We ran r2SCAN+rVV10 on Bi3B5O12 [Pnma] and found that its calculated E_gap is 3.9 eV.